Within rev-vdW-DF2, Ga7AlSe5S3 [No. 156] is found to have a theoretical E_gap of 1.03 eV.
YGe3 [No. 139] was studied in DFT-HSE06, where its theoretical E_gap equals 0.00 eV.
Zn2InAs2 [No. 139] was studied in DFT-PBEsol (remark: without LO-TO splitting), where its ω_max(Γ) equals 194 cm⁻¹.
MoSi2-type Ti2Pd [I4/mmm] (+1% uniaxial strain along [001]) was studied in DFT-r2SCAN, where its DOS near E_F (about ±0.2 eV) equals 0.606 states/eV per atom, its average band velocity magnitude at E_F equals 4.418 10⁵ m/s, its strain energy equals 0.376 meV per atom and its uniaxial tensile stress (negative in compression) equals 0.768 GPa.
In experiments on MnTe2 (Pa-3), the formation enthalpy is -0.4339 eV/atom. MnTe2 [No. 186] was studied in rev-vdW-DF2, where its E_f equals -0.19 eV per atom.
Hf5Ru3 [No. 123] was studied in DFT (LDA), where its DOS near E_F (about ±0.2 eV) equals 0.704 states/eV per atom.
Within rVV10, MnIrO4 [No. 4] (on the lattice of MnCoO4) is found to have an average nearest-neighbor distance ⟨d_NN⟩ of 1.925 Å and an average nearest-neighbor distance at the 6-coordinate Ir site of 2.021 Å.
Within DFT-HSE06, In5GaN5As [Cm] (+2% biaxial strain in the (001) plane) is found to have a theoretical E_gap of 0.00 eV.
ordered TiP0.5Sb0.5 [No. 194] was studied in DFT-PBEsol, where its DOS near E_F (about ±0.2 eV) equals 0.345 states/eV per atom.
Within DFT-PBEsol, Sn5STe4 [Imm2] (+3% biaxial strain in the (100) plane, other dimensions held) is found to have a strain energy of 15.18 meV per atom and an avg. in-plane stress (+ = tension) of 2.474 GPa.
Within RPA@r2SCAN, FeGaIn [No. 47] (remark: doubtful: it includes the strain energy of another functional's geometry) is found to have an E_f of -0.02 eV per atom.
AgW3 [No. 225] was studied in DFT-PBEsol (remark: without LO-TO splitting), where its ω_max(Γ) equals 167 cm⁻¹.